## CH3OH* → CH2OH* + H* on Rh(211) already carrying 2.8 × 10¹⁴ CH2CHCH2/cm², 1.07 nm² cell
harmonic transition-state theory on rev-vdW-DF2 results
remark: this method missed its lab check on clean surfaces' barriers; any barrier to entering the layer is left out
log10 of the reactive sticking probability at 300 °C, assuming no blocking by the layer: -4.2

## w-Al0.75Sc0.25N:(Ca,O) with Ca substituting 2.08% of cations and O substituting 2.08% of anions, stress-free, one quasi-random Al35Sc12CaN47O cell, uniform polarization reversal through the layered hexagonal structure
r2SCAN results
remark: not checked against measurements
ΔEsw (switching barrier): 136.7 meV per formula unit
energy offset of the reversed-polarization state from the starting state, without dopant migration: 12.2 meV per formula unit
half the switched polarization along c: 115.5 μC/cm2

## isolated Ta adatom at the B-type step (triangular microfacet) on Ru(0001)
r2SCAN+rVV10 results
remark: this method missed its lab check on barriers; the program warned about an electronic state; the slab's magnetism may be an artefact
terrace hopping barrier, upper terrace: 0.529 eV
hopping barrier for interlayer transport down the step, measured from the upper-edge site: 0.492 eV
Eex for descent of the step (from the upper edge): 0.477 eV

## O atom in an interstitial position near the boundary between orthorhombic HfO2(100) and amorphous SiO2, 0.1 Å into the orthorhombic HfO2 from interface 1, bonded to 4 Hf at charge +1, bonded to 3 Hf at charge -2
HISS results
remark: one site in one model; a metastable level in HSE06; the defect moves or rebonds away from this site; its depth differs with its charge; the same calculation in HSE06 missed its lab check
trap level Et(0/-1) referenced to EV of orthorhombic HfO2: 4.12 eV

## Ga-Zn-O in the amorphous phase (Ga:Zn at. ratio 2:1), O atom (bonded to 1 Ga and 2 Zn; 2.01 Å from the defect) at interstitial H (charge -1; as a hydroxyl; nearest metals Ga at 2.5 Å, Zn at 2.6 Å, Ga at 2.7 Å, Zn at 2.7 Å and Zn at 2.9 Å)
r2SCAN results
remark: such values missed their lab check; a learned potential made the glass; metals trap two of the electrons; includes a lasting rearrangement of the glass
C_Q (e²qQ/h) of ¹⁷O: 5.09 MHz
EFG asymmetry parameter η: 0.69

## Cu (Fm-3m), ordered alloy with calcium at a site fraction x = 1/16 on the copper sublattice, neutral Cu15Ca cell of symmetry Im-3m, in tension along [110], other stresses relaxed
PBEsol results
true axial stress σt under 1% tensile strain: 1.07 GPa
true axial stress σt under 2.5% tensile strain: 2.29 GPa
true axial stress σt under 3.8% tensile strain: 2.94 GPa
true axial stress σt under 4.4% tensile strain: 3.12 GPa
true axial stress σt under 5% tensile strain: 3.28 GPa
true axial stress σt under 6.2% tensile strain: 3.41 GPa

## heavily doped Ge (Fd-3m) with Mg substituting for 0.781% of the host atoms (3.4×10²⁰ cm⁻³), periodic array of neutral dopants, at the undoped r2SCAN lattice, site symmetry -43m
r2SCAN results
remark: not checked against measurements
mean NN distance dNN of Mg: 2.526 Å
Mg displacement from the substitutional site: 0.00 Å
average nearest-neighbor distance of the replaced atom in the undoped crystal: 2.458 Å

## AlN(10-10), with one OH on each top Al and one H on each top N, recoil ejection of Al(OH) from the surface, kick along the outward normal to the group Al(OH) as a whole, which has 3 Al-N bonds to the surface and whose Al lies 2.16 Å below the highest atom, 0.93 nm² cell at 0 K, one trajectory after a recoil of 15.55 eV
r2SCAN molecular dynamics results
spin magnetic moment within the atom-centered spheres of the Al(OH) at 6.57 fs into the trajectory: 0.00 μ_B
spin magnetic moment within the atom-centered spheres of the Al(OH) at 13.5 fs into the trajectory: 0.00 μ_B
spin magnetic moment within the atom-centered spheres of the Al(OH) at 21.32 fs into the trajectory: 0.00 μ_B
spin magnetic moment within the atom-centered spheres of the Al(OH) at 31.78 fs into the trajectory: 0.00 μ_B
spin magnetic moment within the atom-centered spheres of the Al(OH) at 43.78 fs into the trajectory: 0.14 μ_B
spin magnetic moment within the atom-centered spheres of the Al(OH) at 58.78 fs into the trajectory: 0.23 μ_B

## one extra Pt atom in 7% F fluorosilicate glass (SiOF), Fermi level at mid-gap
r2SCAN+rVV10 on r2SCAN geometries results
remark: not checked against measurements; the glass is a bond-switching model
equilibrium charge state: 0.00 e

## diamond (C), substitutional Ni dopant (Ni(C)), charge +1, spin 1/2, about C2v symmetry, nucleus: Ni with 4 C at 1.75 to 1.78 Å, part of the defect and with the most spin
r2SCAN on HSE06 geometries results
remark: transition-metal guests' couplings missed their lab check; the orbital term is left out, and may be large
⁶¹Ni anisotropic hyperfine interaction constant b (A∥ = a + 2b): -45.2 MHz

## Ga3AlP4 (P-43m), Re atom occupying a Ga lattice site (Re(Ga)), an ordered alloy
r2SCAN with HSE06 band edges results
remark: spin-orbit coupling matters here, and is left out; less sure for a partly filled d or f shell
(+1/0) thermodynamic transition level above the valence band edge: 0.64 eV
(+1/0) thermodynamic transition level below the conduction band edge: 1.65 eV
(0/-1) thermodynamic transition level above the valence band edge: 1.88 eV
(0/-1) thermodynamic transition level below the conduction band edge: 0.41 eV

## In-Ga-O in the amorphous phase (In:Ga at. ratio 1:2), O atom (neighbours Ga at 1.88 Å (which has 4 O), Ga at 1.93 Å (4 O), In at 2.12 Å (6 O); 2.1 Å from the defect) at an O vacancy (charge +2; the missing O was bonded to 3 In and 1 Ga; nearest metals Ga at 2.3 Å, In at 2.3 Å, In at 2.4 Å, In at 2.7 Å and Ga at 2.9 Å)
r2SCAN with a full core hole results
remark: such values missed their lab check; a learned potential made the glass
change in oxygen K-edge X-ray absorption onset energy from that of the same atom without the defect: -0.23 eV
E_centroid(with defect) − E_centroid(without defect) for the same atom's O K-edge absorption: -0.25 eV

## gas-phase ligand exchange Rh(C2H4)2(acac) + AlCl3 → Rh(C2H4)2Cl + Al(acac)Cl2, acac: acetylacetonate
PBE0-D3(BJ)//ωB97X-D3(BJ) results
remark: not checked against measurements
enthalpy change at 298 K from the separated reactants to the singlet activated complex of step 1 of 2: -30.0 kJ/mol

## decomposition of adsorbed SiH2Cl2 to adsorbed SiHCl2 and adsorbed H on silicon-terminated C54 TiSi2(111) with 15.4 preadsorbed fluorine atoms per square nanometer, 1.36 nm² cell
r2SCAN+rVV10//rev-vdW-DF2 results
remark: the same calculation in rev-vdW-DF2 missed its lab check on clean surfaces' barriers; the surface itself rearranges; the layer rearranges into a lower form than its reference; the layer has a lower arrangement that the search missed; counts from the reactant's rearranged layer; may include a further rebuilding of the surface
transition-state energy relative to the adsorbed reactant: 1.41 eV

## Si0.5Ge0.5(100), with OH on each dimer's Si and H on its Ge, on alternate sides of the row, band of the bend of OH bonded to Si (mixed with the Si-O stretch of OH bonded to Si; motion of the slab's own bonds; one mode per cell) at the reacting site before the step O-H* + Hf(NMe2)4 → O-Hf(NMe2)3* + HNMe2, 1.2 nm² cell
rev-vdW-DF2 results
remark: not checked against measurements; one random arrangement of the alloy
out-of-plane IR intensity per cell: 8.4 km/mol

## gaseous Sn(CH3)3(NH2)
ωB97X-D3(BJ) results
dipole moment μ: 1.21 D